Relaxed structures from a DFT study of W substituting for Ni at the Σ11 (113)[1-10] symmetric tilt grain boundary in fluorite NiSi2

They can include metastable forms and reference structures, such as a clean host or a free molecule. Learned potentials proposed many of the starting structures, and made any amorphous part.

A periodic cell (Ni31Si64W), relaxed in r2SCAN:
96
Lattice="10.7722 0 0 0 10.7722 0 0 0 10.7722" pbc="T T T"
Si 1.353 1.351 1.348
Si 9.419 1.351 1.349
Si 4.035 4.034 1.348
Si 6.734 4.033 1.347
Si 4.035 6.741 1.347
Si 6.734 6.738 1.347
Si 1.351 9.423 1.348
Si 9.416 9.423 1.347
Si 3.979 1.406 1.408
Si 6.79 1.407 1.405
Si 1.324 4.062 1.353
Si 9.447 4.061 1.352
Si 1.323 6.711 1.352
Si 9.445 6.711 1.352
Si 3.976 9.368 1.405
Si 6.792 9.367 1.405
Ni 0 2.699 2.695
Ni 2.687 5.388 2.695
Ni 8.082 5.385 2.694
Ni 10.769 8.074 2.694
Ni 2.627 0 2.756
Ni 8.141 0.002 2.754
Ni 5.383 2.757 2.755
Ni 5.384 8.017 2.752
Si 4.033 1.351 4.032
Si 6.735 1.352 4.032
Si 1.346 4.04 4.037
Si 9.424 4.04 4.037
Si 1.345 6.734 4.037
Si 9.423 6.732 4.036
Si 4.034 9.422 4.03
Si 6.734 9.422 4.03
Si 1.323 1.356 4.061
Si 9.447 1.356 4.059
Si 4.03 4.064 4.059
Si 6.739 4.061 4.06
Si 4.029 6.711 4.059
Si 6.74 6.71 4.058
Si 1.321 9.417 4.059
Si 9.447 9.418 4.06
Ni 5.385 0.001 5.384
Ni 10.77 0.001 5.384
Ni 2.687 2.7 5.385
Ni 8.083 2.699 5.385
Ni 5.385 5.387 5.384
Ni 10.771 5.387 5.384
Ni 2.686 8.075 5.383
Ni 8.082 8.074 5.383
Si 1.322 1.355 6.708
Si 4.035 1.351 6.738
Si 6.735 1.351 6.737
Si 9.448 1.357 6.709
Si 1.346 4.042 6.731
Si 9.424 4.04 6.731
Si 4.029 4.063 6.71
Si 6.74 4.063 6.709
Si 1.345 6.733 6.731
Si 4.03 6.712 6.708
Si 6.739 6.71 6.709
Si 9.424 6.734 6.73
Si 1.322 9.418 6.709
Si 4.034 9.421 6.736
Si 6.736 9.422 6.736
Si 9.446 9.417 6.707
Ni 2.627 -0.001 8.014
Ni 8.142 0.001 8.012
Ni 5.385 2.757 8.015
Ni 5.386 8.016 8.013
Ni 0 2.699 8.074
Ni 2.687 5.389 8.074
Ni 8.082 5.386 8.073
Ni 10.769 8.074 8.073
Si 1.353 1.351 9.421
Si 3.977 1.406 9.363
Si 6.793 1.406 9.363
Si 9.418 1.351 9.419
Si 4.035 4.035 9.421
Si 6.734 4.033 9.421
Si 1.324 4.063 9.416
Si 9.446 4.063 9.415
Si 1.322 6.713 9.416
Si 4.035 6.741 9.421
Si 6.734 6.74 9.42
Si 9.445 6.711 9.415
Si 1.35 9.422 9.419
Si 3.979 9.367 9.363
Si 6.79 9.368 9.361
Si 9.416 9.423 9.42
W 5.384 0.001 10.77
Ni 10.771 0.001 10.77
Ni 2.63 2.756 10.77
Ni 8.14 2.755 10.769
Ni 5.385 5.387 10.77
Ni 10.771 5.387 10.77
Ni 2.629 8.018 10.771
Ni 8.139 8.017 10.77

A periodic cell (Ni31Si64W), relaxed in r2SCAN:
96
Lattice="10.7722 0 0 0 10.7722 0 0 0 10.7722" pbc="T T T"
Si 3.959 1.428 1.216
Si 6.813 1.432 1.219
Si 3.959 9.347 1.219
Si 6.814 9.349 1.219
Si 1.339 1.364 1.331
Si 9.434 1.368 1.332
Si 1.332 4.06 1.347
Si 4.024 4.05 1.332
Si 6.748 4.053 1.331
Si 9.441 4.057 1.348
Si 1.332 6.72 1.347
Si 4.025 6.731 1.332
Si 6.748 6.728 1.332
Si 9.44 6.723 1.347
Si 1.338 9.415 1.331
Si 9.433 9.413 1.332
W 5.386 0.004 2.631
Ni 2.623 0.001 2.688
Ni 8.151 0.005 2.688
Ni 0.002 2.704 2.694
Ni 5.387 2.767 2.688
Ni 2.687 5.39 2.694
Ni 8.087 5.389 2.694
Ni 5.388 8.012 2.691
Ni 0 8.074 2.694
Si 1.34 4.05 4.045
Si 9.434 4.051 4.044
Si 1.34 6.729 4.044
Si 9.434 6.727 4.044
Si 1.335 1.359 4.051
Si 3.951 1.436 4.112
Si 6.82 1.439 4.112
Si 9.438 1.358 4.051
Si 4.032 4.056 4.051
Si 6.741 4.054 4.052
Si 4.032 6.723 4.052
Si 6.742 6.724 4.052
Si 3.954 9.342 4.113
Si 6.821 9.345 4.114
Si 1.334 9.419 4.051
Si 9.438 9.423 4.052
Ni 0.001 0.004 5.414
Ni 5.386 0.005 5.407
Ni 2.662 2.729 5.42
Ni 8.114 2.729 5.42
Ni 0.001 5.389 5.389
Ni 5.387 5.389 5.414
Ni 8.112 8.049 5.418
Ni 2.661 8.05 5.419
Si 4.036 1.354 6.741
Si 6.735 1.355 6.74
Si 1.335 4.056 6.741
Si 9.438 4.055 6.742
Si 1.333 6.724 6.741
Si 9.438 6.724 6.741
Si 4.035 9.425 6.74
Si 6.737 9.427 6.739
Si 1.351 1.35 6.755
Si 9.421 1.351 6.756
Si 4.039 4.038 6.755
Si 6.734 4.038 6.756
Si 4.039 6.743 6.755
Si 6.732 6.741 6.755
Si 1.352 9.429 6.755
Si 9.418 9.429 6.755
Ni 2.713 0.003 8.105
Ni 8.055 0.005 8.106
Ni 0 2.702 8.072
Ni 5.384 2.676 8.106
Ni 2.687 5.39 8.07
Ni 8.082 5.39 8.071
Ni 5.386 8.104 8.104
Ni 10.77 8.079 8.071
Si 1.339 1.358 9.414
Si 9.434 1.357 9.413
Si 1.328 4.061 9.399
Si 4.033 4.054 9.413
Si 6.738 4.051 9.414
Si 9.444 4.063 9.399
Si 1.328 6.72 9.398
Si 4.032 6.727 9.412
Si 6.739 6.729 9.413
Si 9.443 6.718 9.399
Si 1.337 9.422 9.413
Si 9.434 9.424 9.413
Si 4.091 1.296 9.51
Si 6.68 1.301 9.511
Si 4.093 9.484 9.511
Si 6.677 9.482 9.512
Ni 2.638 2.755 10.732
Ni 8.136 2.754 10.732
Ni 2.636 8.027 10.73
Ni 8.133 8.027 10.73
Ni -0.001 0.004 10.764
Ni 0 5.391 10.761
Ni 5.386 5.391 10.764

A periodic cell (Ni41Si84W), relaxed in r2SCAN with the first 21 atoms held:
126
Lattice="5.7128 -6.3158 0 5.7128 6.3158 0 0 0 23.3645" pbc="T T T"
Si 3.197 -3.366 0
Si 7.006 -3.366 0
Si 5.135 -1.866 0
Si 8.944 -1.866 0
Ni 1.745 0.496 0
Ni 5.553 0.496 0
Ni 9.362 0.496 0
Si 5.102 2.95 0
Si 7.039 4.45 0
Si 3.672 -0.09 1.33
Si 7.48 -0.09 1.33
Si 11.289 -0.09 1.33
Ni 3.865 -2.356 1.942
Ni 7.674 -2.356 1.942
Ni 5.769 3.96 1.942
Ni 3.865 -2.356 21.422
Ni 7.674 -2.356 21.422
Ni 5.769 3.96 21.422
Si 3.672 -0.09 22.034
Si 7.48 -0.09 22.034
Si 11.289 -0.09 22.034
Si 1.863 1.627 2.088
Si 5.67 1.627 2.086
Si 9.482 1.629 2.09
Si 5.741 -2.885 3.046
Si 3.838 3.44 3.052
Si 7.648 3.437 3.052
Ni 5.692 -5.23 3.347
Ni 3.785 1.092 3.349
Ni 7.594 1.09 3.344
Si 3.805 -1.177 3.847
Si 7.617 -1.18 3.853
Si 5.715 5.134 3.856
Si 1.888 0.54 4.566
Si 5.698 0.539 4.56
Si 9.506 0.54 4.565
Ni 1.918 -1.71 5.121
Ni 5.705 -1.715 5.1
Ni 9.528 -1.711 5.123
Si 5.698 -4.019 5.347
Si 3.793 2.302 5.345
Si 7.606 2.3 5.344
Si 3.818 -2.292 6.309
Si 7.611 -2.284 6.283
Si 5.722 4.034 6.295
Ni 1.891 1.73 6.536
Ni 5.699 1.733 6.526
Ni 9.511 1.723 6.528
Si 1.921 -0.531 7.092
Si 5.697 -0.53 7.064
Si 9.525 -0.528 7.099
Si 5.702 -5.123 7.826
Si 3.806 1.154 7.776
Si 7.611 1.219 7.809
Ni 7.591 -1.061 8.235
Ni 3.825 -1.102 8.305
Ni 5.732 5.239 8.269
Si 3.794 -3.43 8.617
Si 7.618 -3.409 8.613
Si 5.656 2.912 8.605
Si 9.519 -1.73 9.47
Si 1.927 -1.569 9.579
Si 5.767 -1.614 9.567
Ni 5.694 -3.923 9.721
Ni 3.771 2.253 9.706
Ni 7.546 2.449 9.705
Si 7.712 0.189 10.218
Si 3.986 0.043 10.344
Si 0.165 0.116 10.335
Si 4.365 -4.392 11.683
Si 6.364 -2.944 11.681
W 9.572 -0.6 11.685
Ni 2.125 -0.486 11.681
Ni 5.949 -0.53 11.681
Si 2.488 1.845 11.682
Si 6.341 1.835 11.681
Si 4.489 3.252 11.683
Si 8.229 3.438 11.682
Si 3.984 0.041 13.023
Si 0.164 0.114 13.032
Si 7.709 0.185 13.148
Ni 5.697 -3.926 13.643
Ni 3.771 2.25 13.66
Ni 7.548 2.446 13.658
Si 1.928 -1.57 13.783
Si 5.768 -1.616 13.797
Si 9.516 -1.734 13.897
Si 3.795 -3.433 14.749
Si 7.618 -3.41 14.754
Si 5.657 2.908 14.761
Ni 3.825 -1.106 15.059
Ni 7.59 -1.064 15.132
Ni 5.732 5.235 15.094
Si 5.703 -5.128 15.538
Si 3.807 1.149 15.59
Si 7.611 1.218 15.556
Si 1.92 -0.532 16.273
Si 5.696 -0.531 16.302
Si 9.524 -0.529 16.265
Ni 1.89 1.728 16.829
Ni 5.699 1.731 16.839
Ni 9.511 1.722 16.836
Si 3.819 -2.294 17.056
Si 7.611 -2.287 17.083
Si 5.721 4.031 17.07
Si 5.698 -4.019 18.017
Si 3.793 2.301 18.019
Si 7.607 2.298 18.022
Ni 1.918 -1.711 18.244
Ni 9.527 -1.711 18.24
Ni 5.706 -1.716 18.266
Si 1.889 0.538 18.798
Si 5.699 0.538 18.804
Si 9.506 0.539 18.798
Si 3.804 -1.175 19.517
Si 7.618 -1.179 19.512
Si 5.714 5.135 19.508
Ni 5.692 -5.23 20.018
Ni 3.786 1.093 20.015
Ni 7.595 1.09 20.022
Si 5.741 -2.886 20.318
Si 3.838 3.439 20.311
Si 7.648 3.437 20.312
Si 1.862 1.627 21.277
Si 5.67 1.626 21.278
Si 9.481 1.629 21.275

A periodic cell (Ni41Si84W), relaxed in r2SCAN with the first 21 atoms held:
126
Lattice="5.7128 -6.3158 0 5.7128 6.3158 0 0 0 23.3645" pbc="T T T"
Si 3.197 -3.366 0
Si 7.006 -3.366 0
Si 5.135 -1.866 0
Si 8.944 -1.866 0
Ni 1.745 0.496 0
Ni 5.553 0.496 0
Ni 9.362 0.496 0
Si 5.102 2.95 0
Si 7.039 4.45 0
Si 3.672 -0.09 1.33
Si 7.48 -0.09 1.33
Si 11.289 -0.09 1.33
Ni 3.865 -2.356 1.942
Ni 7.674 -2.356 1.942
Ni 5.769 3.96 1.942
Ni 3.865 -2.356 21.422
Ni 7.674 -2.356 21.422
Ni 5.769 3.96 21.422
Si 3.672 -0.09 22.034
Si 7.48 -0.09 22.034
Si 11.289 -0.09 22.034
Si 1.874 1.629 2.084
Si 5.685 1.63 2.08
Si 9.504 1.629 2.079
Si 7.658 3.45 3.045
Si 5.749 -2.87 3.066
Si 3.841 3.446 3.053
Ni 3.801 1.091 3.332
Ni 7.621 1.092 3.315
Ni 5.713 -5.215 3.355
Si 5.737 5.157 3.835
Si 3.841 -1.175 3.854
Si 7.634 -1.176 3.857
Si 5.725 0.524 4.516
Si 1.919 0.566 4.572
Si 9.522 0.555 4.554
Ni 1.957 -1.685 5.121
Ni 5.748 -1.711 5.144
Ni 9.541 -1.687 5.117
Si 3.833 2.312 5.328
Si 7.662 2.306 5.303
Si 5.738 -4.015 5.367
Si 5.752 4.093 6.218
Si 3.84 -2.293 6.329
Si 7.667 -2.263 6.357
Ni 5.763 1.721 6.427
Ni 9.532 1.725 6.528
Ni 1.955 1.772 6.537
Si 1.989 -0.475 7.089
Si 5.742 -0.546 7.124
Si 9.543 -0.514 7.106
Si 5.762 -5.048 7.796
Si 3.877 1.158 7.76
Si 7.62 1.163 7.762
Ni 3.835 -1.152 8.339
Si 5.806 3.061 8.339
Ni 5.794 5.36 8.252
Ni 7.655 -1.089 8.356
Si 3.728 -3.486 8.649
Si 7.718 -3.484 8.729
Si 5.78 -1.675 9.622
Si 1.912 -1.618 9.582
Si 9.635 -1.52 9.581
Ni 7.383 2.316 9.7
Ni 5.632 -3.969 9.755
W 4.245 2.296 9.946
Si 5.8 -6.211 10.366
Si 7.697 0.05 10.384
Si 3.912 -0.131 10.464
Si 6.105 1.691 11.613
Si 4.306 -4.375 11.702
Si 6.335 -3.052 11.732
Ni 1.951 -0.589 11.722
Si 2.481 1.771 11.742
Si 8.046 3.306 11.668
Ni 5.861 -0.688 11.777
Ni 9.589 -0.365 11.754
Si 4.141 3.674 11.818
Si 3.882 0.029 13.044
Si 7.66 0.083 13.043
Si 5.787 -6.227 13.06
Ni 7.372 2.316 13.596
Ni 5.573 -3.996 13.679
Ni 3.737 2.386 13.674
Si 1.848 -1.673 13.801
Si 5.697 -1.697 13.846
Si 9.508 -1.555 13.883
Si 3.661 -3.459 14.718
Si 7.525 -3.453 14.763
Si 5.609 2.907 14.812
Ni 3.748 -1.108 15.051
Ni 7.589 -1.1 15.074
Ni 5.686 5.233 15.101
Si 7.534 1.175 15.543
Si 5.653 -5.141 15.594
Si 3.75 1.17 15.578
Si 5.664 -0.553 16.265
Si 1.868 -0.533 16.291
Si 9.477 -0.523 16.306
Ni 1.845 1.721 16.848
Ni 9.435 1.728 16.822
Ni 5.654 1.701 16.851
Si 3.769 -2.293 17.05
Si 7.591 -2.295 17.07
Si 5.686 4.016 17.085
Si 5.644 -4.025 18.013
Si 3.752 2.289 18.027
Si 7.556 2.29 18.031
Ni 5.682 -1.722 18.235
Ni 1.879 -1.721 18.251
Ni 9.499 -1.718 18.253
Si 1.863 0.53 18.81
Si 5.672 0.524 18.816
Si 9.473 0.54 18.802
Si 3.784 -1.185 19.51
Si 7.587 -1.185 19.511
Si 5.687 5.138 19.518
Ni 5.664 -5.226 20.013
Ni 3.763 1.084 20.023
Ni 7.573 1.082 20.027
Si 5.733 -2.881 20.309
Si 3.831 3.432 20.317
Si 7.64 3.431 20.317
Si 1.842 1.624 21.276
Si 5.655 1.625 21.277
Si 9.464 1.626 21.278

A periodic cell (Ni41Si84W), relaxed in r2SCAN with the first 21 atoms held:
126
Lattice="5.7128 -6.3158 0 5.7128 6.3158 0 0 0 23.3645" pbc="T T T"
Si 3.197 -3.366 0
Si 7.006 -3.366 0
Si 5.135 -1.866 0
Si 8.944 -1.866 0
Ni 1.745 0.496 0
Ni 5.553 0.496 0
Ni 9.362 0.496 0
Si 5.102 2.95 0
Si 7.039 4.45 0
Si 3.672 -0.09 1.33
Si 7.48 -0.09 1.33
Si 11.289 -0.09 1.33
Ni 3.865 -2.356 1.942
Ni 7.674 -2.356 1.942
Ni 5.769 3.96 1.942
Ni 3.865 -2.356 21.422
Ni 7.674 -2.356 21.422
Ni 5.769 3.96 21.422
Si 3.672 -0.09 22.034
Si 7.48 -0.09 22.034
Si 11.289 -0.09 22.034
Si 1.856 1.63 2.088
Si 5.666 1.626 2.093
Si 9.472 1.627 2.09
Si 5.739 -2.882 3.045
Si 3.842 3.428 3.043
Si 7.646 3.42 3.054
Ni 5.681 -5.229 3.343
Ni 3.776 1.087 3.346
Ni 7.588 1.077 3.344
Si 5.729 5.129 3.846
Si 3.797 -1.185 3.851
Si 7.621 -1.184 3.867
Si 1.879 0.487 4.531
Si 5.692 0.549 4.582
Si 9.495 0.547 4.581
Ni 1.914 -1.764 5.116
Ni 5.697 -1.693 5.094
Ni 9.561 -1.709 5.082
Si 5.696 -3.997 5.332
Si 3.772 2.305 5.342
Si 7.587 2.261 5.355
Si 7.62 -2.343 6.246
Si 3.829 -2.249 6.334
Si 5.72 4.047 6.337
Ni 1.861 1.63 6.473
Ni 5.665 1.75 6.532
Ni 9.51 1.773 6.525
Si 1.926 -0.576 7.071
Si 5.722 -0.523 7.118
Si 9.593 -0.508 7.064
Si 5.657 -5.158 7.817
Si 3.791 1.193 7.812
Si 7.585 1.202 7.824
Ni 3.782 -1.053 8.346
Ni 5.822 5.231 8.353
Si 7.47 -3.656 8.54
W 7.722 -1.24 8.474
Si 3.747 -3.406 8.622
Si 5.671 2.881 8.634
Si 1.961 -1.592 9.642
Si 5.606 -1.612 9.698
Ni 3.664 2.443 9.719
Ni 5.562 -4.009 9.785
Si 9.765 -1.525 9.777
Ni 7.548 2.397 9.78
Si 0.139 0.106 10.407
Si 3.903 0.154 10.363
Si 7.757 0.135 10.519
Si 6.254 -2.912 11.715
Ni 2.049 -0.436 11.732
Si 2.426 1.933 11.705
Si 6.299 1.882 11.706
Si 4.412 3.35 11.73
Si 8.209 3.429 11.719
Si 4.334 -4.419 11.772
Ni 5.77 -0.453 11.795
Ni 9.71 -0.428 11.857
Si 0.154 0.137 13.101
Si 3.895 0.134 13.088
Si 7.715 0.12 13.062
Ni 5.641 -3.919 13.68
Ni 3.723 2.392 13.673
Ni 7.545 2.392 13.652
Si 1.934 -1.588 13.819
Si 5.715 -1.592 13.841
Si 9.563 -1.606 13.855
Si 3.759 -3.404 14.787
Si 7.568 -3.39 14.782
Si 5.666 2.909 14.777
Ni 3.801 -1.063 15.102
Ni 7.622 -1.047 15.073
Ni 5.742 5.25 15.105
Si 5.699 -5.109 15.584
Si 3.788 1.206 15.578
Si 7.6 1.218 15.575
Si 1.909 -0.508 16.313
Si 5.71 -0.509 16.284
Si 9.525 -0.512 16.284
Ni 5.688 1.738 16.849
Ni 1.883 1.745 16.853
Ni 9.498 1.735 16.854
Si 3.807 -2.276 17.08
Si 7.619 -2.265 17.066
Si 5.72 4.039 17.078
Si 5.69 -4.007 18.032
Si 3.787 2.308 18.033
Si 7.593 2.307 18.033
Ni 5.717 -1.7 18.245
Ni 9.524 -1.702 18.244
Ni 1.908 -1.707 18.265
Si 1.885 0.546 18.811
Si 5.691 0.548 18.811
Si 9.502 0.545 18.814
Si 3.809 -1.171 19.519
Si 7.615 -1.173 19.515
Si 5.708 5.144 19.516
Ni 5.687 -5.222 20.026
Ni 3.781 1.094 20.027
Ni 7.588 1.091 20.025
Si 5.742 -2.873 20.315
Si 3.838 3.443 20.314
Si 7.646 3.435 20.323
Si 1.859 1.629 21.282
Si 5.667 1.63 21.28
Si 9.476 1.63 21.279

A slab (Ni41Si84W), relaxed in r2SCAN with the first 21 atoms held:
126
Lattice="5.7128 -6.3158 0 5.7128 6.3158 0 0 0 35.05" pbc="T T F"
Ni 3.911 -2.376 16.39
Ni 7.72 -2.376 16.39
Ni 5.816 3.94 16.39
Si 3.719 -0.104 16.989
Si 7.528 -0.104 16.989
Si 5.624 6.212 16.989
Si 3.239 -3.394 18.323
Si 7.047 -3.394 18.323
Si 5.179 -1.893 18.329
Si 8.988 -1.893 18.329
Ni 1.791 0.472 18.328
Ni 5.599 0.472 18.328
Ni 9.408 0.472 18.328
Si 5.143 2.922 18.323
Si 7.084 4.423 18.329
Si 3.718 -0.099 19.673
Si 7.527 -0.099 19.673
Si 5.623 6.217 19.673
Ni 3.9 -2.373 20.252
Ni 7.709 -2.373 20.252
Ni 5.804 3.943 20.252
Si 5.751 -2.817 6.496
Si 3.846 3.499 6.496
Si 7.655 3.499 6.496
Ni 1.942 -0.484 6.909
Ni 5.751 -0.484 6.909
Ni 9.56 -0.484 6.909
Si 1.936 1.873 7.083
Si 5.745 1.873 7.084
Si 9.554 1.873 7.084
Si 5.752 -6.231 7.939
Si 3.847 0.085 7.939
Si 7.656 0.084 7.939
Ni 5.746 -3.959 8.576
Ni 3.842 2.357 8.575
Ni 7.651 2.356 8.576
Si 1.94 -1.662 8.811
Si 5.749 -1.662 8.811
Si 9.558 -1.661 8.811
Si 3.842 -3.407 9.695
Si 7.651 -3.407 9.695
Si 5.746 2.909 9.694
Ni 3.846 -1.091 10.037
Ni 7.654 -1.091 10.037
Ni 5.75 5.224 10.038
Si 5.742 -5.144 10.489
Si 3.838 1.172 10.489
Si 7.647 1.172 10.489
Si 1.941 -0.552 11.232
Si 5.75 -0.552 11.231
Si 9.558 -0.552 11.231
Ni 1.931 1.723 11.746
Ni 5.74 1.723 11.745
Ni 9.549 1.723 11.746
Si 3.85 -2.287 12.031
Si 7.659 -2.287 12.031
Si 5.755 4.028 12.031
Si 5.74 -4.033 12.956
Si 3.836 2.283 12.956
Si 7.644 2.283 12.956
Ni 1.946 -1.726 13.213
Ni 5.755 -1.726 13.212
Ni 9.564 -1.726 13.212
Si 1.932 0.532 13.733
Si 5.741 0.531 13.733
Si 9.55 0.531 13.733
Si 3.848 -1.198 14.478
Si 7.656 -1.198 14.478
Si 5.751 5.118 14.478
Ni 5.735 -5.24 14.96
Ni 3.83 1.075 14.959
Ni 7.639 1.075 14.957
Si 5.787 -2.893 15.27
Si 3.883 3.422 15.27
Si 7.692 3.422 15.271
Si 1.906 1.608 16.232
Si 5.714 1.607 16.232
Si 9.522 1.607 16.232
Si 1.896 1.615 20.424
Si 5.716 1.612 20.422
Si 9.506 1.609 20.421
Si 5.776 -2.873 21.394
Si 3.869 3.44 21.396
Si 7.681 3.398 21.352
Ni 5.705 -5.223 21.692
Ni 3.84 1.093 21.694
Ni 7.632 1.062 21.691
Si 3.855 -1.188 22.163
Si 7.645 -1.202 22.189
Si 5.716 5.129 22.165
Si 1.921 0.513 22.87
Si 5.749 0.545 22.957
Si 9.525 0.544 22.959
Ni 1.933 -1.755 23.348
Ni 5.753 -1.701 23.462
Ni 9.543 -1.704 23.463
Si 5.698 -4.007 23.694
Si 3.854 2.306 23.698
Si 7.634 2.283 23.683
Si 3.821 -2.254 24.606
Si 5.762 4.061 24.612
Si 7.649 -2.257 24.722
Ni 1.915 1.709 24.798
Ni 5.778 1.758 24.932
Ni 9.493 1.762 24.931
Si 1.936 -0.535 25.281
Si 5.805 -0.548 25.501
Si 9.498 -0.547 25.498
Si 5.683 -5.077 26.127
Si 3.872 1.239 26.119
Si 7.641 1.19 26.301
Ni 3.775 -0.977 26.469
Ni 5.812 5.339 26.475
Si 7.632 -3.734 26.869
Si 3.818 -3.269 27.001
Si 5.765 3.043 27.005
W 7.659 -1.308 27.117
Ni 5.754 -3.775 28.005
Si 1.936 -1.347 27.989
Ni 3.809 2.558 27.985
Si 5.384 -1.435 28.088
Si 9.919 -1.433 28.109
Ni 7.651 2.66 28.101
Si 5.86 -6.07 28.564
Si 3.728 0.25 28.554
Si 7.671 0.543 28.727

A slab (Ni41Si84W), relaxed in r2SCAN with the first 21 atoms held:
126
Lattice="5.7128 -6.3158 0 5.7128 6.3158 0 0 0 35.05" pbc="T T F"
Ni 3.911 -2.376 16.39
Ni 7.72 -2.376 16.39
Ni 5.816 3.94 16.39
Si 3.719 -0.104 16.989
Si 7.528 -0.104 16.989
Si 5.624 6.212 16.989
Si 3.239 -3.394 18.323
Si 7.047 -3.394 18.323
Si 5.179 -1.893 18.329
Si 8.988 -1.893 18.329
Ni 1.791 0.472 18.328
Ni 5.599 0.472 18.328
Ni 9.408 0.472 18.328
Si 5.143 2.922 18.323
Si 7.084 4.423 18.329
Si 3.718 -0.099 19.673
Si 7.527 -0.099 19.673
Si 5.623 6.217 19.673
Ni 3.9 -2.373 20.252
Ni 7.709 -2.373 20.252
Ni 5.804 3.943 20.252
Si 5.752 -2.817 6.495
Si 3.844 3.499 6.494
Si 7.655 3.499 6.495
Ni 1.942 -0.484 6.907
Ni 5.751 -0.484 6.908
Ni 9.56 -0.484 6.907
Si 1.936 1.873 7.082
Si 5.745 1.873 7.082
Si 9.554 1.873 7.082
Si 5.752 -6.232 7.937
Si 3.847 0.084 7.937
Si 7.656 0.084 7.937
Ni 5.746 -3.96 8.574
Ni 3.841 2.356 8.574
Ni 7.651 2.356 8.574
Si 1.94 -1.662 8.809
Si 5.749 -1.662 8.81
Si 9.558 -1.662 8.809
Si 3.842 -3.407 9.693
Si 7.651 -3.407 9.694
Si 5.746 2.908 9.693
Ni 3.846 -1.091 10.036
Ni 7.655 -1.092 10.037
Ni 5.75 5.224 10.036
Si 5.742 -5.144 10.488
Si 3.838 1.172 10.487
Si 7.646 1.172 10.487
Si 1.941 -0.553 11.231
Si 5.75 -0.553 11.231
Si 9.559 -0.553 11.231
Ni 1.931 1.722 11.745
Ni 5.74 1.723 11.744
Ni 9.548 1.722 11.745
Si 3.85 -2.287 12.029
Si 7.659 -2.287 12.03
Si 5.755 4.029 12.03
Si 5.74 -4.034 12.956
Si 3.836 2.282 12.956
Si 7.644 2.282 12.956
Ni 1.946 -1.727 13.213
Ni 5.754 -1.727 13.211
Ni 9.563 -1.727 13.212
Si 1.932 0.531 13.732
Si 5.74 0.532 13.731
Si 9.549 0.531 13.732
Si 3.847 -1.199 14.478
Si 7.655 -1.199 14.478
Si 5.751 5.117 14.478
Ni 5.734 -5.242 14.958
Ni 3.83 1.075 14.958
Ni 7.638 1.074 14.957
Si 5.787 -2.894 15.269
Si 3.883 3.422 15.27
Si 7.692 3.422 15.269
Si 1.905 1.607 16.231
Si 5.713 1.606 16.231
Si 9.521 1.606 16.231
Si 1.902 1.608 20.422
Si 5.713 1.614 20.421
Si 9.512 1.609 20.424
Si 5.775 -2.9 21.368
Si 3.872 3.425 21.387
Si 7.679 3.423 21.37
Ni 5.728 -5.241 21.69
Ni 3.833 1.085 21.687
Ni 7.628 1.082 21.704
Si 3.842 -1.193 22.166
Si 7.64 -1.197 22.171
Si 5.734 5.112 22.186
Si 1.933 0.534 22.914
Si 5.726 0.532 22.932
Si 9.546 0.531 22.924
Ni 1.943 -1.726 23.402
Ni 5.742 -1.741 23.426
Ni 9.532 -1.729 23.431
Si 5.732 -4.031 23.685
Si 3.85 2.275 23.716
Si 7.627 2.295 23.709
Si 3.818 -2.276 24.638
Si 5.748 3.993 24.608
Si 7.647 -2.266 24.669
Ni 5.747 1.696 24.905
Ni 9.566 1.741 24.897
Ni 1.916 1.753 24.859
Si 5.745 -0.623 25.362
Si 1.933 -0.54 25.393
Si 9.528 -0.546 25.405
Si 5.76 -5.149 26.133
Si 7.741 1.252 26.125
Si 3.693 1.295 26.255
Ni 5.724 5.22 26.47
Ni 3.788 -1.083 26.576
Ni 7.68 -1.102 26.682
Si 3.882 -3.402 27.056
Si 7.739 -3.421 27.063
W 5.708 0.634 27.486
Si 5.534 3.143 27.5
Ni 5.837 -4.046 28.048
Si 5.677 -1.85 28.02
Si 1.912 -1.54 27.999
Si 9.662 -1.409 28.041
Ni 7.635 2.482 28.042
Si 0.151 0.07 28.581
Si 7.961 0.334 28.607
Si 3.947 -0.405 28.897
